Crystal; Symmetry; Functional; Result
Mn₂GeSe₄; Pnma, No. 62; r²SCAN; "field gradient Vzz (Ge) -1.31 ×10²¹ V/m²; field gradient's asymmetry (Ge) 0.39; quadrupole coupling size (Ge) 6.23 MHz; highest NQR line (Ge) 1.03 MHz"
Rh₂MnW; P4/mmm, No. 123; r²SCAN; "field gradient Vzz (W) -0.11 ×10²¹ V/m²; field gradient's asymmetry (W) 0.00; field gradient Vzz (Mn) 0.75 ×10²¹ V/m²; field gradient's asymmetry (Mn) 0.00; quadrupole coupling size (Mn) 6.02 MHz; highest NQR line (Mn) 1.81 MHz"
Ti₂Pb₂Rb₂O₇; P-3m1, No. 164; r²SCAN; "field gradient Vzz (Rb) 1.46 ×10²¹ V/m²; field gradient's asymmetry (Rb) 0.00; quadrupole coupling size (Rb) 4.71 MHz; highest NQR line (Rb) 2.35 MHz; field gradient Vzz (Pb) -38.5 ×10²¹ V/m²; field gradient's asymmetry (Pb) 0.00"
PbCl4; C2/c; r²SCAN+rVV10; "field gradient Vzz (Pb) -2.47 ×10²¹ V/m²; field gradient's asymmetry (Pb) 0.27"